Computed values

Ga2AuBa [No. 63] was studied in DFT (LDA), where its density of states within about 0.2 eV of the Fermi level equals 0.417 states/eV per atom.
Sn4Ti5Hf [No. 83] ((001)-plane biaxial strain: -0.75%) was studied in DFT (r2SCAN), where its density of states within about 0.2 eV of the Fermi level equals 0.827 states/eV per atom, its energy relative to the unstrained cell equals 1.380 meV/atom and its mean in-plane stress, positive in tension equals -1.374 GPa.
VRh [P4/mmm] was studied in DFT (PBEsol), where its density of states within about 0.2 eV of the Fermi level equals 1.072 states/eV per atom, its mean Fermi velocity equals 4.458 10⁵ m/s, its shear modulus (Hill average) equals 109.5 GPa, its Young's modulus (Hill average) equals 287.9 GPa, its elastic constant C11 equals 464.2 GPa and its elastic constant C12 equals 122.2 GPa.
Within PBEsol+SOC, hexagonal FeGe [P6/mmm] is found to have a density of states within about 0.2 eV of the Fermi level of 0.804 states/eV per atom, a largest spin moment on one atom of 1.354 μB and a largest orbital moment on one atom, in size of 0.045 μB. As measured, it has an ordered moment of 1.67 μB (hexagonal, for Fe, 4.2 K).
Within HISS, IrFeCaGe2 [No. 119] is found to have a density of states within about 0.2 eV of the Fermi level of 0.293 states/eV per atom, a spin polarisation near the Fermi level of 27.57 % and a largest spin moment on one atom of 2.644 μB.
Within DFT (LDA), gamma-Ni3Mo ((001)-plane biaxial strain: +1.6%) is found to have a density of states within about 0.2 eV of the Fermi level of 0.839 states/eV per atom.
Within hybrid DFT (HSE06), TaK2Br6 [No. 225] (under uniaxial strain of +2.4% in the [110] direction) (remark: doubtful: the cells may be in different spin or electronic states, so their differences needn't come from the stated change) is found to have a density of states within about 0.2 eV of the Fermi level of 0.462 states/eV per atom, an energy relative to the unstrained cell of -6.909 meV/atom and a uniaxial stress, positive in tension of -0.002 GPa.
Within hybrid DFT (HSE06), CuAg2SiS2Se2 [No. 5] is found to have a density of states within about 0.2 eV of the Fermi level of 0.562 states/eV per atom.
HfWSiGe3 [No. 5] was studied in r2SCAN+rVV10, where its density of states within about 0.2 eV of the Fermi level equals 0.217 states/eV per atom.
Within TM, WTi4C4N [No. 166] is found to have a density of states within about 0.2 eV of the Fermi level of 0.338 states/eV per atom.
Within DFT (LDA), GaCo4Pt4 [No. 139] is found to have a density of states within about 0.2 eV of the Fermi level of 1.019 states/eV per atom, a spin polarisation near the Fermi level of -49.56 %, a largest spin moment on one atom of 1.653 μB, a magnetocrystalline anisotropy (positive for an easy axis) of 0.391 meV/atom, a magnetocrystalline anisotropy per volume (positive for an easy axis) of 4.957 MJ/m³ and an orbital moment of the most magnetic element of 0.059 μB.
Within LAK, Au3PO4 [No. 215] is found to have a density of states within about 0.2 eV of the Fermi level of 0.222 states/eV per atom.
Within WC, RuTi2PbO6 [No. 225] (pressurized to 8 GPa) is found to have a density of states within about 0.2 eV of the Fermi level of 0.367 states/eV per atom, a spin polarisation near the Fermi level of -100 % and a largest spin moment on one atom of 3.321 μB.
Hf2B3C [No. 44] (uniaxial strain ∥ [010]: -3%, transverse dimensions constant) was studied in DFT (r2SCAN), where its density of states within about 0.2 eV of the Fermi level equals 0.269 states/eV per atom, its energy relative to the unstrained cell equals 10.81 meV/atom and its uniaxial stress, positive in tension equals -12.17 GPa.
Ru3Ge [No. 225] was studied in DFT (r2SCAN), where its density of states within about 0.2 eV of the Fermi level equals 0.927 states/eV per atom, its mean Fermi velocity equals 2.646 10⁵ m/s, its spin polarisation near the Fermi level equals 25.35 % and its largest spin moment on one atom equals 1.757 μB.
Within hybrid DFT (HSE06), AuPt4Tb [No. 216] is found to have a density of states within about 0.2 eV of the Fermi level of 0.328 states/eV per atom, a spin polarisation near the Fermi level of -3.06 % and a largest spin moment on one atom of 5.927 μB.